| Compound | Symmetry | System | measured | Method | Remark | Result |
|---|---|---|---|---|---|---|
| As$_2$B$_3$P | Imm2 | +0.8% biaxial strain in the (100) plane | - | rev-vdW-DF2 | - | calculated band gap 1.1 eV |
| Co$_7$CuTa$_4$ | C2/m | - | - | AM05 | - | average volume per atom 12 A^3/atom |
| HfSSe | P3m1 | - | - | HSE06 | - | calculated band gap 1.3 eV |
| ordered MnZr$_{0.5}$Ti$_{0.5}$O$_3$ | R3 | - | - | HSE06 | not the ground state | highest spin magnetic moment among all atomic sites 4.550 μB |
| In6Sb5N | P31m | -1.2% biaxial strain in the (0001) plane | - | SCAN | - | DOS within ~0.4 eV of E$_F$ 0.086 states/eV per atom |
| α-quartz SiO2 | P3221 | +2% biaxial strain in the (0001) plane | unstrained SiO2 (quartz, P3121): a = 4.9, c = 5.4 Å (single crystal); unstrained SiO2 (β-quartz (low-temperature form, trigonal), P3121): density = 2.65 g/cm³ (293 K) | PBEsol | - | unit cell dimension a 5.057 Å; c lattice constant 5.439 Å; theoretical density 2.485 g/cc; mean nearest-neighbour (NN) spacing 1.622 Å; shortest Si nearest-neighbour distance 1.622 Å; d$_{max}$ from Si to its first coordination shell 1.624 Å |
| AsBrZn$_2$ | R3m | +0.75% shear strain between [0001] and [1-100] | - | HSE06 | - | calculated band gap 0.3 eV |
| Ge$_2$NaNiO$_6$ | C2/c | - | - | PBE+U | - | highest spin magnetic moment among all atomic sites 1.570 μB |
| Cl$_2$I$_2$MnPb | - | nanosheet | - | revPBE | - | ionisation energy 5.7 eV |
| ordered Ge$_{0.875}$Si$_{0.125}$ | Pmm2 | +3% biaxial strain in the (100) plane, other dimensions held | - | PBEsol | - | E(ε) − E(0) 20.47 meV atom⁻¹; average in-plane stress (tensile positive) 4.423 GPa |
| BrI$_2$PbRb | P4/mmm | at 2 GPa | - | rVV10 | - | calculated minimum direct band gap 1.145 eV |
| ordered CsSn$_{0.5}$Ge$_{0.5}$Cl$_3$ | P4/mmm | at 8 GPa | - | PBEsol | - | average volume per atom 26 A^3/atom |